Simulation summary

Ga1 N1, interstitial W, charge +1, spin 1/2, about Cs symmetry, nucleus: W with 3 N at 1.81 to 2.16 Å and 4 Ga at 2.34 to 2.71 Å, part of the defect and with the most spin
functional: HSE06
remark: transition-metal guests' couplings missed their lab check; much of the isotropic part may be the PAW potential's error; the PAW potential made test molecules' isotropic parts too large; the orbital term is left out, and may be large; the isotropic part lacks core polarization; in a test radical the isotropic part was over 25% off the all-electron value
¹⁸³W hyperfine tensor principal value of smallest magnitude: 2.10 MHz
principal ¹⁸³W hyperfine coupling constant (second largest in magnitude): -24.8 MHz
A(¹⁸³W) principal value (largest in magnitude): -37.0 MHz

monoclinic HfO₂, W dopant on a Hf site paired with a Ba dopant on a Hf site, charge -1, spin 1/2, about C1 symmetry, nucleus: W with 6 O at 1.76 to 2.11 Å, part of the defect and with the most spin
functional: HSE06
remark: transition-metal guests' couplings missed their lab check; much of the isotropic part may be the PAW potential's error; the PAW potential made test molecules' isotropic parts too large; the orbital term is left out, and may be large; the isotropic part lacks core polarization; in a test radical the isotropic part was over 25% off the all-electron value
¹⁸³W hyperfine tensor principal value of smallest magnitude: -133 MHz
principal ¹⁸³W hyperfine coupling constant (second largest in magnitude): -153 MHz
A(¹⁸³W) principal value (largest in magnitude): -256 MHz

ordered Hf₀.₅Zr₀.₅O₂ (Pc), W dopant on a Hf site paired with a Si dopant on a Hf site, polar orthorhombic phase, Hf and Zr in alternate (001) planes, charge -1, spin 3/2, about C1 symmetry, nucleus: W with 6 O at 2.06 to 2.18 Å, part of the defect and with the most spin
functional: HSE06
remark: transition-metal guests' couplings missed their lab check; much of the isotropic part may be the PAW potential's error; the PAW potential made test molecules' isotropic parts too large; the orbital term is left out, and may be large; the isotropic part lacks core polarization; in a test radical the isotropic part was over 25% off the all-electron value
¹⁸³W hyperfine tensor principal value of smallest magnitude: -123 MHz
principal ¹⁸³W hyperfine coupling constant (second largest in magnitude): -128 MHz
A(¹⁸³W) principal value (largest in magnitude): -133 MHz